First-principles data

DFT (r2SCAN) run on Ti6Ni7 (R-3m) finished: atomic volume = 13.0 Å³ per atom
DFT (r2SCAN) run on Sc2Ni3P4 (P-4m2), (1 1 2) facet, NSP calculation finished: surface energy per unit area = 1.40 J/m^2
r2SCANh run on NaErMo2O8 (I-4) (remark: 4f levels left out) finished: computed band gap E_g = 4.43 eV [measured: NaErMo2O8 (tetragonal, I41/a): optical gap = 3.69 eV (ceramic, diffuse reflectance)]
r2SCAN+rVV10 run on CaBe2Ge2-type GdIr2Si2, (1 0 0) facet finished: work function Φ = 4.36 eV
AMSET without the carriers' screening of phonons (r2SCAN's bands fitted to HSE06's, with spin-orbit coupling) run on Cu2CdGeTe2S2 (C2), temperature: 600, bands: hse06, carriers: holes, doping: 19 finished: relative contribution of polar optical phonons to hole scattering in the pure crystal at 600 K = 90 %, 1/τ_POP (holes, pure crystal, 600 K) = 50.1 per ps, AMSET thermopower at 600 K for 10¹⁹ cm⁻³ hole doping = 352 μV K⁻¹
PBEsol, for the best-conducting or the mean polarisation run on Sc3Sb2Se (Immm), wavelength: 555, thickness: 200 (remark: above a zero of ε1 at 0.92 eV that is too damped to count) finished: energy of the first plasmon for the polarisation of highest conductivity or averaged over polarisations = 16.32 eV
Boltzmann equation in r2SCAN+rVV10, with Sc's mass set to 118 run on BiScS3 (Pnma), temperature: 300, mass of: Sc, mass: 118.0 finished: average lattice thermal conductivity at 300 K (BTE, r2SCAN) with the atomic mass of one element changed = 2.22 W m⁻¹ K⁻¹, maximum directional κ_L at 300 K from the r2SCAN phonon Boltzmann transport equation with one element's mass modified = 4.02 W m⁻¹ K⁻¹, smallest principal component of the lattice thermal conductivity tensor at 300 K from the Boltzmann transport equation with r²SCAN and a modified mass for one element = 1.14 W m⁻¹ K⁻¹, κ_lat anisotropy ratio (max/min) at 300 K from the r2SCAN phonon BTE with mass substitution on a single element = 3.52, direction-averaged κ_L at 300 K without isotope scattering (r2SCAN phonon BTE, modified atomic mass for one element) = 2.22 W m⁻¹ K⁻¹, mean relative phonon linewidth at 300 K (BTE, r2SCAN, one element's mass changed) = 2.38 %
hybrid DFT (HSE06) run on α-Cu(IO3)2 finished: ω_max(Γ) in HSE06 without LO-TO splitting = 841 cm⁻¹, absolute Raman efficiency of the dominant line above 50 cm⁻¹ at the HSE06 level = 311.0 10⁻⁹ per cm and steradian, sum of HSE06 scattering efficiencies of all Raman peaks above 50 cm⁻¹ excluding longitudinal optical phonons = 2028.7 10⁻⁹ per cm and steradian, fraction of the total integrated Raman intensity in the strongest peak (HSE06) = 15 %, ω of the strongest Raman mode in HSE06 = 806 cm⁻¹